Calculated properties

| crystal | symmetry | method | remark | result |
|---|---|---|---|---|
| Al2CO | R-3m | r2SCAN with spin–orbit coupling | The undoped crystal's own electrons and holes change the coefficient by 10 μV/K or more up to 10¹⁸ per cm³ at 900 K, and the second set's often at heavier doping and lower temperature too. Those values hang on the gap, and on giving electrons and holes the same relaxation time. r2SCAN usually makes a gap too narrow. HSE06 gives these bands a gap of 1.76 eV | undoped Seebeck coefficient at 600 K in the density-of-states scattering model -994 μV/K |
| Cu2SnTe3 | Imm2, orthorhombic | r2SCAN+rVV10 | - | u_rms(Cu) along a at 298 K 0.130 Å; root-mean-square displacement of copper atoms along b at 298 K 0.130 Å; root mean square atomic displacement (Cu, ∥ c, 298 K) 0.136 Å; u_rms(Sn) along a at 298 K 0.116 Å; root-mean-square displacement of tin atoms along b at 298 K 0.109 Å; root mean square atomic displacement (Sn, ∥ c, 298 K) 0.114 Å |
| Mn2GeC | P63/mmc, hexagonal | r2SCAN with spin–orbit coupling | - | orbital moment per Mn atom (M ∥ c) 0.005 μB; Mn orbital moment for magnetization along the a axis 0.012 μB |
| Rb4AuSb | C2/c | DFT-r2SCAN | - | gold electric field gradient (Vzz) -20.1 ×10²¹ V/m²; EFG asymmetry parameter η at the Au site 0.07; absolute value of eQV_zz/h at the gold nucleus 266 MHz; highest nuclear quadrupole resonance frequency of gold 133 MHz |
| Cu2O | P21/m, monoclinic | HSE06 with spin–orbit coupling | - | electrical conductivity per relaxation time σ/τ of the undoped material at 300 K 0.0013 ×10¹⁸ per Ω m s; electrical conductivity per relaxation time σ/τ of the undoped material at 600 K 0.11 ×10¹⁸ per Ω m s; electrical conductivity per relaxation time σ/τ of the undoped material at 900 K 0.60 ×10¹⁸ per Ω m s |
| CoNi6Pd | P4/mmm, tetragonal | r2SCAN with spin–orbit coupling | - | MAE density -0.74 MJ/m³; magneto-crystalline anisotropy energy E_MCA -0.059 meV per magnetic atom |
| Ag5CoF8 | I-4 | r2SCAN+U shifted to the HSE06 gap | - | index of refraction at 589 nm 1.55 |
| V3Cr2Co | P4/mmm | DFT-r2SCAN | - | universal anisotropy factor AU 0.55 |